LDA run on orthorhombic NiGe in Pnma, -3% biaxial strain in the (001) plane finished: DOS near EF (about ±0.2 eV) = 0.375 states/eV per atom
r²SCAN run on NbMoN in No. 31 finished: crystallographic density Dx = 8.798 g/cm³, nearest-neighbor distance averaged over all atoms = 2.091 Å, unit-cell edge length a = 2.981 Å, unit-cell parameter b = 5.269 Å, c lattice constant = 4.876 Å, avg. NN distance at the Nb site (3 neighbors) = 2.157 Å
HSE run on Li2MgC2O6 in No. 166 finished: atomic volume = 10.1 Å³/atom
optB88-vdW run on Li2CaI4 in No. 65 finished: atomic volume = 32.6 Å³/atom
r²SCAN0 run on KBaSb in No. 129 finished: optical absorption threshold at 10 per micron = 2.950 eV, reflectance R at λ = 589 nm = 20.07 %, n(589 nm) = 2.623, 589 nm extinction coefficient = 0.000, n(193 nm) = 0.865, 193 nm extinction coefficient = 1.380
PET-MAD-S 1.6 (machine-learned potential) run on LaHS2 in No. 11, -1% strain applied along the [100] axis finished: atomic volume = 22.3 Å³/atom
PBEsol+DMFT run on HfNiGa in No. 107 finished: long-time d-shell moment in the paramagnet (maximum over sites) = 0.056 Bohr magnetons, largest instantaneous d-shell moment m_inst = 1.019 Bohr magnetons, effective mass enhancement = 1.104
LDA run on Na2Be2AsP in C2/m finished: electron effective mass m* = 0.55 m_0